Ru in P63/mmc, cleavage through a sheet of Al on Ru sites in the (0001) plane, 3.95 Al per nm² or 1 per 4 primitive cells of the plane, neutral cell, cut between atomic planes 2.13 Å apart by r2SCAN -> rigid decohesion energy at an opening of 0.25 Å 0.444 J/m2, rigid decohesion energy at an opening of 0.45 Å 1.120 J/m2, rigid decohesion energy at an opening of 0.53 Å 1.407 J/m2, rigid decohesion energy at an opening of 0.65 Å 1.836 J/m2, rigid decohesion energy at an opening of 0.9 Å 2.672 J/m2, rigid decohesion energy at an opening of 1.4 Å 3.915 J/m2
SiC (carborundum) in P6_3mc, silicon recoil atom, 4H polytype, on one of the polytype's inequivalent sites, bonded to 4 C, 192-atom cell at 0 K, kicked about 3° off the line of one of its bonds, away from that neighbour, 69° from pointing at a bonded neighbour, 69° from the c axis, on a line that passes 1.6 Å from the C atom 3.2 Å ahead by r2SCAN molecular dynamics (remark: not checked against measurements) -> excess energy of the relaxed damaged cell over the undamaged cell following a recoil of 24.8 eV 14.27 eV
subsurface interstitial N under the W(110) surface, the most weakly bound atom of an adsorbed layer of 5.3 N atoms/nm² (3 per cell), with the others left on the surface, most stable site 2.15 to 4.3 Å deep by rev-vdW-DF2 -> Δz of N from the topmost clean-surface atoms (positive outward) -3.22 Å, shortest N–W distance 1.96 Å, distance between N and its nearest N neighbour in the adsorbed layer 5.49 Å, Bader charge on N -1.54 e
oxygen interstitial (O_i) in amorphous Ga-Zn oxide with Ga:Zn = 1:2, at a site where it rests at charge 0 as a peroxide ion, with O bonded to Zn at 1.97 Å, Ga at 2.21 Å, Zn at 2.24 Å, and O bonded to Zn at 1.93 Å, Zn at 2.00 Å by DD-PBE0 (remark: a learned potential made the glass; not checked against measurements, and a related check on crystals missed; one site in one model; includes a lasting rearrangement of the glass) -> (0/-2) transition level below the conduction band 1.66 eV, (0/-2) transition level above the valence band 2.32 eV
gaseous Mo(O2CH)2⁻, sextet, rearranged, anion of: bis(formato)molybdenum by ωB97M-V//ωB97X-D3(BJ) (remark: a ground state's spin is unsure) -> relative electronic energy of the quartet state (sextet = 0) 0.04 eV
gadolinium-doped AlN, hexagonal BN-like polymorph with planarity enforced, 33.3% cation-site doping, clamped to the wurtzite phase's (0001) plane at +3% biaxial strain, one quasi-random Al32Gd16N48 cell by r2SCAN+rVV10 (remark: not checked against measurements) -> unit-cell parameter a 3.450 Å, lattice constant c 4.818 Å
amorphous gallium-zinc oxide (5:1 Ga:Zn), H atom (of a hydroxyl; nearest O at 0.969 and 1.99 Å; its O has Ga at 1.96 Å (which has 5 O), Ga at 1.98 Å (5 O)) at interstitial H (charge -1; as a hydroxyl; nearest metals Ga at 2.3 Å, Ga at 2.4 Å, Ga at 2.4 Å, Ga at 2.9 Å and Ga at 3.0 Å) by r2SCAN (remark: such values missed their lab check, which had only other elements; a learned potential made the glass; metals trap two of the electrons, and in HSE06 such forms are almost never as stable as charge +1) -> ²H QCC (C_Q) 0.279 MHz, EFG asymmetry parameter η 0.04
tetragonal (P42/nmc) ZrO2 with La on 12.5% of the cation sites, Si on 6.25% of the cation sites and compensating vacancies on 3.12% of the O sites, stress-free, one quasi-random Zr26La4Si2O62 cell by HSE06 (remark: not checked against measurements; the tetragonal cell is distorted, and is tetragonal only on average) -> ε∞ (mean) 4.47